Computed values

1. bare Ru(0001) slab, N atom (bonded to 2 C and Zr, and to Ru of the surface; one of 2 alike) of intact adsorbed ZrCp(NMe2)3, θ = 0.99 nm⁻²: RPBE ΔSCF on r2SCAN+rVV10 geometries (remark: its lab check passed, but had no case like this; partly dissociated, with a bond stretched by over 18%) core-level N 1s binding energy (from the Fermi level, calibrated to one measured line) 398.62 eV
2. surface reaction Ru(C$_2$H$_5$)Cl(CO)$_3$_ads → Ru(C$_2$H$_4$)Cl(CO)$_3$_ads + H_ads on RuAl(110), Al/Ru termination: harmonic transition-state theory on RPBE//rev-vdW-DF2 (remark: a ligand is bound by another atom than usual) log10 of the forward rate constant in s⁻¹ (200 °C) -4.7, log10 of the forward rate constant in s⁻¹ (300 °C) -1.7, log10 of the forward rate constant in s⁻¹ (400 °C) 0.3, log10 of the backward rate constant in s⁻¹ (300 °C, per site at unit coverages) -3.9
3. CO$_2$* dissociation to CO* + O* on the Ni/Si termination of NiSi(111), CO-precovered at 8.6 nm⁻², surface cell area 1.16 nm²: optB88-vdW//rev-vdW-DF2 (remark: the same calculation in rev-vdW-DF2 missed its lab check on clean surfaces' barriers; any barrier to entering the layer is left out) energy of the transition state relative to the gas-phase reactant -0.07 eV
4. ordered inverse spinel Zn$_2$SnO$_4$ in #91, Ar interstitial (Ar$_{i}$): r2SCAN with HSE06 band edges (remark: the carriers may be the host's own; a lower state may be missing; the guest may have taken a host atom's site) zero phonon line (hole capture at charge +1) 1.69 eV